Calculated properties

r2SCAN+D3(BJ) run on In2Te5(II) (C2/c), sheet, 3 layers (remark: doubtful: the cells may differ in a second way, such as a distortion that only some of them made, so their differences needn't come from the stated change) finished: cleavage energy = 0.3 J m⁻²
PBEsol run on hexagonal Sn2In3PdCa3 (P-62m, no. 189), (10-10) surface plane, thickness t = 13.1 Å finished: vacuum work function = 3.5 eV